DFT results

With r2SCAN, we obtain for the Pb 4f core level of Pb3O4 [P42/mbc] (reference: lead, in space group 225) a binding energy relative to the valence band maximum of 136.32 eV, a binding energy shift ΔEB of -0.58 eV, a ΔBE (initial-state contribution) of -1.99 eV and a final-state contribution to the core-level shift of 1.41 eV.
Calculations on the Nb 3d XPS peak of delafossite-type CuNbN2 (reference: niobium, in space group 229) with r2SCAN yield a binding energy relative to the valence band maximum of 205.04 eV, a binding energy shift ΔEB of 2.74 eV, a ΔBE (initial-state contribution) of 2.08 eV and a final-state contribution to the core-level shift of 0.65 eV.
Calculations on the S 2p3/2 core level of Mg2CdS3 [Fdd2] with HSE06 yield a binding energy relative to the valence band maximum of 159.51 eV.
Calculations on the Ge 3d XPS peak of ordered GeTe0.75Se0.25 [R3m] (reference: germanium, in space group 227) with r2SCAN yield a binding energy relative to the valence band maximum of 29.85 eV, a binding energy shift ΔEB of 0.49 eV, a ΔBE (initial-state contribution) of 0.53 eV and a final-state contribution to the core-level shift of -0.05 eV.
Calculations on the O 1s XPS peak of β-Bi2O3 (reference: IrO2, in space group 136) with r2SCAN yield a binding energy relative to the valence band maximum of 527.88 eV, a binding energy shift ΔEB of -2.12 eV, a ΔBE (initial-state contribution) of -2.93 eV and a final-state contribution to the core-level shift of 0.81 eV.
With r2SCAN, we obtain for the Ga 2p XPS peak of GaRuO4 [P21/c] (reference: gallium, in space group 64) a binding energy relative to the valence band maximum of 1115.49 eV, a binding energy shift ΔEB of -0.91 eV, a ΔBE (initial-state contribution) of -2.45 eV and a final-state contribution to the core-level shift of 1.54 eV.
Calculations on the Si 2p XPS peak of wurtz-stannite Ag2CdSiS4 (reference: silicon, in space group 227) with r2SCAN yield a binding energy relative to the valence band maximum of 100.76 eV, a binding energy shift ΔEB of 1.97 eV, a ΔBE (initial-state contribution) of 1.41 eV and a final-state contribution to the core-level shift of 0.56 eV.
Calculations on the Si 2p3/2 core level of alpha'-Sr2SiO4 [Pnma] with HSE06 yield a binding energy relative to the valence band maximum of 97.85 eV.
With r2SCAN+U, we obtain for the O 1s XPS peak of Zn2VO(PO4)2 [I4cm] a binding energy relative to the valence band maximum of 530.45 eV.
Calculations on the Cd 3d5/2 XPS peak of zinc-blende CdSe with HSE06 yield a binding energy relative to the valence band maximum of 401.72 eV.
Calculations on the O 1s XPS peak of ordered Hg0.5Cd0.5O [C2/m] (reference: IrO2, in space group 136) with r2SCAN yield a binding energy relative to the valence band maximum of 528.46 eV, a binding energy shift ΔEB of -1.54 eV, a ΔBE (initial-state contribution) of -2.33 eV and a final-state contribution to the core-level shift of 0.79 eV.
With r2SCAN, we obtain for the Ge 3d XPS peak of Bi2GeTe4 [R-3m] (reference: germanium, in space group 227) a binding energy relative to the valence band maximum of 29.64 eV, a binding energy shift ΔEB of 0.28 eV, a ΔBE (initial-state contribution) of 0.30 eV and a final-state contribution to the core-level shift of -0.02 eV.